Calculated properties

Q: What does ωB97M-V//ωB97X-D3(BJ) give for the gas-phase dissociation IrCp(N2)⁺ → IrCp⁺ + N2 (remark: not checked against measurements)?
A: The dissociation energy at 0 K is 1.21 eV.

Q: What does HSE06 on r2SCAN geometries give for an O atom (bonded to 2 In and 1 Ga; 2.82 Å from the defect) at an O vacancy (charge 0; the missing O was bonded to 1 In and 2 Ga; nearest metals Ga at 1.4 Å, Ga at 1.7 Å, In at 2.3 Å, Ga at 3.5 Å and Zn at 3.6 Å) in amorphous phase of In-Ga-Zn-O with 2:3:1 cation stoichiometry (remark: such values missed their lab check; a learned potential made the glass)?
A: The C_Q(¹⁷O) is 4.99 MHz.

Q: What does HSE06 ΔSCF on r2SCAN+rVV10 geometries give for a surface Si atom (bonded to H and 2 Si, and to O of the adsorbate; 0.2 Å above the adsorbate-free surface's top heavy atom) beside reacted N2O (split into N2 (with no bond to the surface) and O (on Si)) on Si(111), with one H on each top Si atom (coverage 0.87 per nm²) (remark: other products may be lower)?
A: The Si 2p3/2 core ionization energy (relative to the vacuum level of the surface with no adsorbate, calibrated using one experimental peak) is 104.88 eV and the silicon 2p3/2 core-electron binding energy shift (ΔCEBE) from the same level in the substrate is 0.82 eV.

Q: What does r2SCAN+rVV10 give for a C atom (in C3H10NSi; bonded to 3 H and Si; one of 2 alike) of reacted SiMe3(NHSiMe3) (split into C3H10NSi (on Ta) and C3H9Si (on Ta)) on TaN(100) (cubic, clean, distorted) (adsorbate coverage of 0.65 per nm²) (remark: the thin slab distorts; the surface is metastable, as it has a lower form; other products may be lower)?
A: The bond length d(C-H) is 1.09 Å, the bond length d(C-Si) is 1.87 Å and the height h above the top non-H atom of the adsorbate-free slab is 4.3 Å.